We ran LDA on r2SCAN+rVV10 geometries on a parallel-plate capacitor of wurtzite-type Al0.67Sc0.33N(0001) with both Mo(110) plates grounded (8 cation planes thick, ordered alloy with zigzag chains of the rarer cation, bcc Mo strained to fit the film, single domain, with Ga in place of all the outermost cations at its top interface, polarized away from the top interface) (remark: not checked against measurements; an interface reacted) and found that its top-interface n-type SBH change from its stoichiometric value is -0.38 eV.
When a capacitor stack at 0 V (film: wurtzite AlN (0001), both electrodes: Ru (0001)) (8 cation planes thick, hcp Ru strained to fit the film, abrupt single-domain model, with 1/3 N added for each outermost cation at its top interface, polarized away from the top interface) is calculated with RPBE on r2SCAN+rVV10 geometries (remark: not checked against measurements; sensitive to the k-mesh in the reference capacitor), the top-interface n-type SBH change from its stoichiometric value is -0.49 eV.
When a shorted capacitor of polar (Pca21) Hf0.5Zr0.5O2 (001) between Ta-ended TaN(111) electrodes (8 cation planes thick, ordered alloy, rock-salt TaN strained to fit the film, abrupt single-domain model, polarization counted from cubic fluorite, with 1 O removed for each outermost cation at its top interface, polarized away from the top interface) is calculated with PBEsol on r2SCAN+rVV10 geometries (remark: not checked against measurements; an electrode reconstructed in the reference capacitor), the top-interface n-type SBH change from its stoichiometric value is 0.44 eV.
When a shorted capacitor of wurtzite Al0.67Sc0.33N (0001) between Ti-ended TiN(111) electrodes (8 cation planes thick, ordered alloy with zigzag chains of the rarer cation, rock-salt TiN strained to fit the film, single domain, with 1/3 F added for each outermost cation at its top interface, polarized toward the top interface) is calculated with LDA on r2SCAN+rVV10 geometries (remark: not checked against measurements; the electrode is strained by up to 5.6%), the top-interface n-type SBH change from its stoichiometric value is -0.50 eV.
When a shorted capacitor of polar (Pca21) Hf0.5Zr0.5O2 (001) between W(110) electrodes (8 cation planes thick, ordered alloy, bcc W strained to fit the film, single domain, polarization counted from cubic fluorite, with Ga in place of all the outermost cations and 1/2 O removed for each outermost cation at its top interface, polarized toward the top interface) is calculated with RPBE on r2SCAN+rVV10 geometries (remark: not checked against measurements; an interface reacted), the top-interface n-type SBH change from its stoichiometric value is -0.12 eV.
We ran r2SCAN+rVV10 on the short-circuited TiN(111)/Pca2_1-Hf0.5Zr0.5O2(001)/TiN(111) heterostructure with each electrode terminated by its Ti plane (8 cation planes thick, ordered alloy, rock-salt TiN strained to fit the film, abrupt single-domain model, polarization counted from cubic fluorite, with W in place of all the outermost cations and 1 O added for each outermost cation at its top interface, polarized toward the top interface) (remark: not checked against measurements; sensitive to spin; the reference film became distorted at an interface) and found that its top-interface n-type SBH change from its stoichiometric value is 1.86 eV.
When FE Hf0.5Zr0.5O2(001) (Pca2_1) between Si-terminated CoSi2(001) plates with no voltage across them (8 cation planes thick, ordered alloy, fluorite-type CoSi2 strained to fit the film, abrupt single-domain model, polarization counted from cubic fluorite, with 1/2 N added for each outermost cation at its top interface, polarized toward the top interface) is calculated with RPBE on r2SCAN+rVV10 geometries (remark: not checked against measurements; the electrode is strained by up to 5.1%), the top-interface n-type SBH change from its stoichiometric value is -0.48 eV.
We ran PBEsol on r2SCAN+rVV10 geometries on a ferroelectric Pca2_1 HfO2(001) film sandwiched between W(110) electrodes under short-circuit conditions (8 cation planes thick, bcc W strained to fit the film, abrupt single-domain model, polarization counted from cubic fluorite, with 1 O removed for each outermost cation at its top interface, polarized away from the top interface) (remark: not checked against measurements) and found that its top-interface n-type SBH change from its stoichiometric value is -0.16 eV.
When a ferroelectric Pca2_1 ZrO2(111) film sandwiched between Ru(0001) electrodes under short-circuit conditions (6 cation planes thick, hcp Ru strained to fit the film, abrupt single-domain model, polarization counted from cubic fluorite, with 1/2 O removed for each outermost cation at its top interface, polarized toward the top interface) is calculated with PBEsol on r2SCAN+rVV10 geometries (remark: not checked against measurements), the top-interface n-type SBH change from its stoichiometric value is -0.38 eV.